Calculated properties

Calculations on an In atom (bonded to 5 O at 2.08 to 2.22 Å) in amorphous InGaZnO4 of low density (5.24 g/cm³) (defect-free, quenched sample 8) with r2SCAN with semicore states (remark: such values missed their lab check, which had only other elements; a learned potential made the glass) yield a quadrupole coupling C_Q of ¹¹⁵In of 180 MHz. Calculations on an In atom (bonded to 5 O; 2.73 Å from the defect) at an O vacancy (charge +2; the missing O was bonded to 3 In; nearest metals In at 2.1 Å, In at 2.2 Å, In at 2.6 Å, In at 2.7 Å and Zn at 3.6 Å) in amorphous multicomponent oxide with In, Ga and Zn cations in a mole ratio of 3:1:2 with r2SCAN meta-GGA (remark: such values missed their lab check, which had only other elements; a learned potential made the glass) yield a quadrupole coupling C_Q of ¹¹⁵In of 119 MHz and a field-gradient asymmetry η of 0.86. With LAK on r2SCAN geometries, we obtain for an In atom (bonded to 6 O at 2.12 to 2.40 Å) in amorphous InGaO_x (In/Ga = 1/5) (quenched sample no. 2, free of defects) (remark: such values missed their lab check, which had only other elements; a learned potential made the glass) a quadrupole coupling C_Q of ¹¹⁵In of 153 MHz. With r2SCAN meta-GGA, we obtain for an In atom (bonded to 6 O at 2.03 to 2.41 Å) in amorphous InGaO_x (In/Ga = 1/1) (quenched sample no. 4, free of defects) (remark: such values missed their lab check, which had only other elements; a learned potential made the glass) a quadrupole coupling C_Q of ¹¹⁵In of -394 MHz and a field-gradient asymmetry η of 0.56. Calculations on an In atom (bonded to 5 O; to 4 O without the defect; 3.41 Å from the defect) at interstitial H (charge -1; as a hydroxyl; nearest metals Zn at 2.5 Å, In at 2.8 Å, In at 2.8 Å, Ga at 3.0 Å and Ga at 3.1 Å) in amorphous multicomponent oxide with In, Ga and Zn cations in a mole ratio of 4:1:1 with LAK on r2SCAN geometries (remark: such values missed their lab check, which had only other elements; a learned potential made the glass; it may ionize in a larger cell; metals trap two of the electrons, and in HSE06 such forms are almost never as stable as charge +1) yield a quadrupole coupling C_Q of ¹¹⁵In of 244 MHz. Calculations on an In atom (bonded to 5 O at 2.06 to 2.21 Å) in amorphous In-Ga-Zn oxide (In:Ga:Zn = 3:1:1) (defect-free, quenched sample 4) with r2SCAN with semicore states (remark: such values missed their lab check, which had only other elements; a learned potential made the glass) yield a quadrupole coupling C_Q of ¹¹⁵In of 246 MHz. Calculations on an In atom (bonded to 5 O; 3.86 Å from the defect) at interstitial H (charge +1; as a hydroxyl; nearest metals Zn at 2.3 Å, Ga at 2.5 Å, Zn at 2.5 Å, In at 2.6 Å and Zn at 2.9 Å) in amorphous multicomponent oxide with In, Ga and Zn cations in a mole ratio of 1:1:4 with LAK on r2SCAN geometries (remark: such values missed their lab check, which had only other elements; a learned potential made the glass; includes a lasting rearrangement of the glass) yield a quadrupole coupling C_Q of ¹¹⁵In of 120 MHz. With HSE06 on r2SCAN geometries, we obtain for an In atom (bonded to 5 O and 1 H; to 6 O without the defect; 2.14 Å from the defect) at an O vacancy holding one H (charge -1; as H on metal; the missing O was bonded to 4 In; nearest metals In at 2.2 Å, In at 2.2 Å, In at 2.2 Å, In at 2.3 Å and In at 3.6 Å) in amorphous multicomponent oxide with In, Ga and Zn cations in a mole ratio of 10:1:1 (remark: such values missed their lab check, which had only other elements; a learned potential made the glass; it may ionize in a larger cell; metals trap two of the electrons, and in HSE06 such forms are almost never as stable as charge +1) a quadrupole coupling C_Q of ¹¹⁵In of 240 MHz. With LAK on r2SCAN geometries, we obtain for an In atom (bonded to 4 O and 1 H; to 5 O without the defect; 2.22 Å from the defect) at an O vacancy holding one H (charge +1; as H on metal; the missing O was bonded to 2 In and 1 Ga; nearest metals Ga at 1.8 Å, In at 2.1 Å, In at 2.2 Å, Ga at 3.1 Å and Ga at 3.2 Å) in amorphous In-Ga-Zn oxide (In:Ga:Zn = 1:3:2) (remark: such values missed their lab check, which had only other elements; a learned potential made the glass) a quadrupole coupling C_Q of ¹¹⁵In of 361 MHz. With HSE06 on r2SCAN geometries, we obtain for an In atom (with a share of the trapped electrons; neighbours O at 2.16, 2.17 and 2.20 Å; nearest metal In at 3.33 Å; 1.71 Å from the defect) at an O vacancy (charge 0; the missing O was bonded to 3 In; nearest metals In at 1.7 Å, In at 1.8 Å, In at 2.8 Å, In at 3.3 Å and In at 3.7 Å) in amorphous InZnO_x (In/Zn = 2/1) (remark: such values missed their lab check, which had only other elements; a learned potential made the glass) a quadrupole coupling C_Q of ¹¹⁵In of -162 MHz and a field-gradient asymmetry η of 0.61. Calculations on an In atom (neighbours O at 2.06, 2.15, 2.18 and 2.26 Å; H at 1.94 Å; nearest metal Ga at 2.95 Å; 1.94 Å from the defect) at an O vacancy holding two H (charge 0; as two H on metals; the missing O was bonded to 2 In and 1 Zn; nearest metals In at 2.1 Å, In at 2.1 Å, Zn at 2.2 Å, In at 3.2 Å and Zn at 3.2 Å) in amorphous multicomponent oxide with In, Ga and Zn cations in a mole ratio of 5:1:3 with r2SCAN meta-GGA (remark: such values missed their lab check, which had only other elements; a learned potential made the glass) yield a quadrupole coupling C_Q of ¹¹⁵In of -200 MHz and a field-gradient asymmetry η of 0.76. Calculations on an In atom (bonded to 5 O; 3.63 Å from the defect) at an O vacancy holding one H (charge -1; as H on metal; the missing O was bonded to 4 In; nearest metals In at 1.9 Å, In at 2.1 Å, In at 2.3 Å, In at 2.6 Å and Zn at 3.1 Å) in amorphous In-Zn oxide (In:Zn = 1:1) with HSE06 on r2SCAN geometries (remark: such values missed their lab check, which had only other elements; a learned potential made the glass; it may ionize in a larger cell; metals trap two of the electrons, and in HSE06 such forms are almost never as stable as charge +1) yield a quadrupole coupling C_Q of ¹¹⁵In of 201 MHz. Calculations on an In atom (bonded to 5 O at 2.04 to 2.28 Å) in amorphous multicomponent oxide with In, Ga and Zn cations in a mole ratio of 2:2:1 (quenched sample no. 2, free of defects) with HSE06 on r2SCAN geometries (remark: such values missed their lab check, which had only other elements; a learned potential made the glass) yield a quadrupole coupling C_Q of ¹¹⁵In of -169 MHz. With r2SCAN meta-GGA, we obtain for an In atom (bonded to 5 O; 3.48 Å from the defect) at an O vacancy (charge +2; the missing O was bonded to 2 Ga and 1 Zn; nearest metals Zn at 2.1 Å, Ga at 2.3 Å, Ga at 2.8 Å, Zn at 3.1 Å and In at 3.1 Å) in amorphous multicomponent oxide with In, Ga and Zn cations in a mole ratio of 2:1:2 (remark: such values missed their lab check, which had only other elements; a learned potential made the glass) a quadrupole coupling C_Q of ¹¹⁵In of -176 MHz and a field-gradient asymmetry η of 0.83. Calculations on an In atom (bonded to 5 O; to 6 O without the defect; 2.46 Å from the defect) at an O vacancy holding one H (charge +1; as H on metal; the missing O was bonded to 2 In and 2 Zn; nearest metals Zn at 1.9 Å, In at 2.1 Å, In at 2.5 Å, Zn at 3.0 Å and Ga at 3.4 Å) in amorphous multicomponent oxide with In, Ga and Zn cations in a mole ratio of 1:1:2 with LAK on r2SCAN geometries (remark: such values missed their lab check, which had only other elements; a learned potential made the glass) yield a quadrupole coupling C_Q of ¹¹⁵In of -249 MHz. Calculations on an In atom (bonded to 6 O; to 5 O without the defect; 3.42 Å from the defect) at an O vacancy (charge 0; the missing O was bonded to 3 In and 1 Ga; nearest metals Ga at 1.5 Å, In at 1.8 Å, In at 2.4 Å, In at 3.3 Å and Ga at 3.3 Å) in amorphous InGaO_x (In/Ga = 3/1) with r2SCAN meta-GGA (remark: such values missed their lab check, which had only other elements; a learned potential made the glass; the sign means little, as η is near 1) yield a quadrupole coupling C_Q of ¹¹⁵In of 196 MHz and a field-gradient asymmetry η of 0.96. Calculations on an In atom (neighbours O at 2.07, 2.09, 2.18 and 2.27 Å; H at 1.79 Å; nearest metal Ga at 3.04 Å; 1.79 Å from the defect) at interstitial H (charge -1; as H on metal; nearest metals In at 1.8 Å, In at 2.1 Å, Ga at 2.9 Å, In at 3.0 Å and Ga at 3.4 Å) in amorphous multicomponent oxide with In, Ga and Zn cations in a mole ratio of 2:3:1 with LAK on r2SCAN geometries (remark: such values missed their lab check, which had only other elements; a learned potential made the glass; usually not the lowest form at this charge) yield a quadrupole coupling C_Q of ¹¹⁵In of 348 MHz and a field-gradient asymmetry η of 0.34. Calculations on an In atom (bonded to 6 O; 2.74 Å from the defect) at interstitial H (charge +1; as a hydroxyl; nearest metals In at 2.5 Å, Ga at 2.7 Å, In at 2.7 Å, In at 2.8 Å and In at 3.1 Å) in amorphous In-Ga-Zn oxide (In:Ga:Zn = 2:1:1) with LAK on r2SCAN geometries (remark: such values missed their lab check, which had only other elements; a learned potential made the glass) yield a quadrupole coupling C_Q of ¹¹⁵In of -228 MHz. Calculations on an In atom (bonded to 6 O; 3.94 Å from the defect) at interstitial H (charge +1; as a hydroxyl; nearest metals Ga at 2.4 Å, Ga at 2.5 Å, Ga at 2.6 Å, Ga at 2.6 Å and In at 2.7 Å) in amorphous multicomponent oxide with In, Ga and Zn cations in a mole ratio of 1:4:1 with LAK on r2SCAN geometries (remark: such values missed their lab check, which had only other elements; a learned potential made the glass; the sign means little, as η is near 1) yield a quadrupole coupling C_Q of ¹¹⁵In of 176 MHz. Calculations on an In atom (bonded to 6 O; 2.71 Å from the defect) at interstitial H (charge -1; as a hydroxyl; nearest metals Zn at 2.3 Å, Ga at 2.5 Å, In at 2.7 Å, In at 2.7 Å and In at 2.7 Å) in amorphous multicomponent oxide with In, Ga and Zn cations in a mole ratio of 3:2:1 with r2SCAN meta-GGA (remark: such values missed their lab check, which had only other elements; a learned potential made the glass; it may ionize in a larger cell; metals trap two of the electrons, and in HSE06 such forms are almost never as stable as charge +1; includes a lasting rearrangement of the glass) yield a quadrupole coupling C_Q of ¹¹⁵In of 121 MHz and a field-gradient asymmetry η of 0.46. Calculations on an In atom (bonded to 5 O and 1 H; to 6 O without the defect; 1.97 Å from the defect) at an O vacancy holding two H (charge 0; as two H on metals; the missing O was bonded to 4 In; nearest metals In at 2.0 Å, In at 2.2 Å, In at 2.3 Å, In at 2.6 Å and In at 3.7 Å) in am-In$_{2}$O$_{3}$ with HSE06 on r2SCAN geometries (remark: such values missed their lab check, which had only other elements; a learned potential made the glass; the sign means little, as η is near 1) yield a quadrupole coupling C_Q of ¹¹⁵In of -257 MHz. Calculations on an In atom (bonded to 6 O at 2.12 to 2.31 Å) in amorphous In-Ga-Zn oxide (In:Ga:Zn = 4:2:3) (defect-free, quenched sample 3) with r2SCAN with semicore states (remark: such values missed their lab check, which had only other elements; a learned potential made the glass) yield a quadrupole coupling C_Q of ¹¹⁵In of 124 MHz.